First-principles data

1. BaCF in C2/m: HSE06 calculated energy gap 4.58 eV
2. AgGa2Sc3 in P4/mmm, #123: optB88-vdW mean density of states in a window of roughly ±0.2 eV centred on E_F 0.717 states/eV per atom
3. AuCdAs in P3m1: r2SCAN minimum optical phonon frequency ω_min at the Γ point (imaginary modes negative) 85.33 cm-1
4. GaPtSc in P63/mmc, #194, fixed TiPtGa cell: r2SCAN mean density of states in a window of roughly ±0.2 eV centred on E_F 0.378 states/eV per atom
5. CeFeGe3 in I4mm, #107, under uniaxial strain of +1% in the [001] direction: HSE06 volume 17.6 Å3/atom
6. AsSCl in P21/m: LDA calculated energy gap 1.12 eV
7. Ge2HfMo in Imm2, #44: PET-OMat-S (machine-learned potential) (remark: without LO-TO splitting) highest-frequency Γ mode without LO–TO splitting 261 cm-1
8. F6TaTl in Fm-3m, #225: PBEsol bulk modulus K 16 GPa
9. BeSe5Zn4 in I-4, #82: r2SCAN calculated minimum vertical band gap 2.351 eV
10. BaLa3Pd in I4mm: r²SCAN+D3(BJ)-ATM ΔH_f -0.12 eV atom⁻¹
11. CsBeBrCl2 in Cc, -1.2% uniaxial strain along [100]: PBEsol (remark: without LO-TO splitting) highest-frequency Γ mode without LO–TO splitting 602 cm-1
12. Al2PdSe4 in P-42m, #111: PBEsol (remark: without LO-TO splitting) highest-frequency Γ mode without LO–TO splitting 393 cm-1
13. calcium metaniobate in C2/m, #12: HSE06+BSE binding energy E_bind of the lowest momentum-direct exciton 1.234 eV, E_X (lowest bright state) 4.506 eV, index of refraction n at a wavelength of 589 nm accounting for electron-hole attraction 2.080; vs experiment: CaNb2O6 (fersmite, Pbcn): refractive index = 2.08 (at 589 nm, middle principal value, natural mineral, about 6 wt% rare-earth oxides and 2 wt% TiO2)
14. MnS4Ta in P2/m, #10: LDA (remark: doubtful: it includes the strain energy of another functional's geometry) ΔE_mix vs. R-3m MnS2 and R-3m TaS2 62.52 meV atom⁻¹
15. B2ClBr5 in Pm: rVV10 volume 28.8 Å3/atom
16. Al2C2TaTi3 in P3m1, #156, fixed Ti3TaIn2C2 cell: PBEsol electrical resistivity at 300 K 26.6 uOhm cm